First-principles data

Calculations on an unsupported 8-cation-layer ZrO<sub>2</sub> (-101) slab cleaved from the monoclinic P21/c phase (top and bottom surfaces each with 1 × (3 O exchanged for 2 N) per 35 Å² cell) with r²SCAN+rVV10 (remark: not checked against measurements) yield a relative change in interlayer spacing from the bulk value for cation layers 1 and 2 (layer 1 at the surface, mean of the two faces) of -18.7 %, a relative change in interlayer spacing from the bulk value for cation layers 2 and 3 (layer 1 at the surface, mean of the two faces) of -2.6 %, a relative change in interlayer spacing from the bulk value for cation layers 3 and 4 (layer 1 at the surface, mean of the two faces) of 4.5 % and a relative change in interlayer spacing from the bulk value for cation layers 4 and 5 (layer 1 at the surface, mean of the two faces) of -0.4 %.
Calculations on decomposition of adsorbed Mo(CH<sub>2</sub>CHCH<sub>2</sub>)<sub>3</sub>(CH<sub>2</sub>CHCH) to adsorbed Mo(CH<sub>2</sub>CHCH<sub>2</sub>)<sub>3</sub> and adsorbed CH<sub>2</sub>CHCH on the Mo(110) surface with rev-vdW-DF2 (remark: this method missed its lab check; the barrier may be far too high, as the path may not begin at the reactant's lowest pose; only an estimate, as no saddle converged) yield an activation energy from the adsorbed reactant of 1.57 eV.
With r²SCAN, we obtain for bulk diffusion of Ag in fcc Cu (remark: this method missed its lab check) an excess energy of Ag on a substitutional site over the most favorable Ag configuration there of 0.00 eV and a substitutional silver–copper vacancy pair energy relative to the most stable silver state there of 1.00 eV.
Calculations on Ge on Si's site next to a vacancy of Si in diamond cubic Si [Fd-3m] (charge +1, spin 1/2, about Cs symmetry, nucleus: Si with 4 Si at 2.35 to 2.36 Å, 3.84 Å from the atom with the most spin) with HSE (remark: sensitive to the k-mesh; the isotropic part lacks core polarization) yield a ²⁹Si A-tensor principal component of least magnitude of -22.2 MHz, a ²⁹Si hyperfine parameter A<sub>2</sub> (principal values ordered by magnitude) of -23.1 MHz and a ²⁹Si A-tensor eigenvalue of greatest magnitude of -37.1 MHz.
Calculations on one HF molecule in SiO<sub>2</sub> (amorphous, densified) (at the migration bottleneck of one glass model, inside a ring with 10 Si and 10 O members, centred 1.87 Å from the nearest atom before gas insertion, tightest contact 1.58 Å from guest H to host O) with rev-vdW-DF2 on r²SCAN+rVV10 geometries (remark: not checked against measurements; the glass is a bond-switching model) yield an E<sub>TS</sub> − E<sub>gas</sub> for permeation (TS: highest point of the easiest path through the glass, gas: free-gas reference state) of 0.92 eV and an E<sub>TS</sub> − E<sub>min</sub> for diffusion (TS: highest point of the easiest path through the glass, min: lowest-energy site) of 1.33 eV.
Calculations on PH<sub>3</sub> adsorbed on an amorphous Si<sub>2</sub>N<sub>2</sub>O surface terminated with 1.7 NH<sub>2</sub>, 3.4 OH and 3.4 NH groups per nm² (associative (non-dissociative) adsorption at 0.85 nm⁻²) with ωB97M-V//r²SCAN+rVV10 (remark: not checked against measurements; one small patch, and a learned potential made the glass; the surface is metastable, as it has a lower form) yield an E<sub>ads</sub> (negative for stable adsorption) of -0.35 eV.
With r²SCAN, we obtain for GaN (wurtzite), B content 8.33% of cation sites ((0001) film, -1% epitaxial strain, one Ga<sub>44</sub>B<sub>4</sub>N<sub>48</sub> SQS supercell) (remark: not checked against measurements) an ε<sub>⊥</sub>(0) relative to c at fixed strain of 9.49 and a static dielectric constant parallel to c at constant strain, ε<sub>∥</sub>^S of 11.03.
Calculations on an O atom (bonded to 3 In; 3.09 Å from the defect) at an O vacancy holding one H (charge +1; as H on metal; the missing O was bonded to 4 In; nearest metals In at 2.0 Å, In at 2.5 Å, In at 2.6 Å, In at 3.0 Å and In at 3.7 Å) in amorphous In<sub>2</sub>O<sub>3</sub> with r²SCAN (remark: not checked against measurements; a learned potential made the glass; without the cell's charged background, about 0.2 eV higher per unit of positive charge; with the core hole its sign may differ) yield an initial-state O 1s core-level binding energy shift relative to the O average in the defect-free film of 0.12 eV and an initial-state O 1s core-level shift (CLS) from the same atom's binding energy in the pristine structure of -0.02 eV.